Computed values

formula & method & remark & result \\
\hline
Cu2HgGeS4(001)/Si(110), coincidence cell 2 & r2SCAN+rVV10 & - & W_sep 1.22 J/m²; minimum interfacial distance 2.15 Å; interface dipole Δ -0.324 eV \\
GaAs(110)/BP(110) & r2SCAN+rVV10 & - & W_sep 1.58 J/m²; minimum interfacial distance 2.06 Å; interface dipole Δ -0.945 eV \\
Li(110)/LuIr2(110) & r2SCAN+rVV10 & - & W_sep 2.77 J/m²; minimum interfacial distance 2.42 Å; contact potential -1.50 eV \\
P-3m1 SrZn2P2(10-11) on Pm-3m SrTiO3(100) & r2SCAN+rVV10 & - & W_sep 1.21 J/m²; minimum interfacial distance 2.32 Å; interface dipole Δ -0.226 eV \\
SrF2(111)/CaZn2P2(0001) & r2SCAN+rVV10 & - & W_sep 0.841 J/m²; minimum interfacial distance 2.15 Å; interface dipole Δ -1.30 eV \\
R-3m Ti5Al2C3(0001) on P-6m2 WC(10-10), fit 3 & r2SCAN+rVV10 & - & W_sep 5.78 J/m²; minimum interfacial distance 2.04 Å; contact potential -0.694 eV \\
RhF3(01-12)/ZnO(10-10) & r2SCAN+rVV10 & - & W_sep 1.38 J/m²; minimum interfacial distance 1.92 Å; interface dipole Δ 2.11 eV \\
Fm-3m Au(100) on I-42m Cu2ZnGeSe4(001), fit 2 & r2SCAN+rVV10 & this method failed a lab check: work of separation & W_sep 1.12 J/m² \\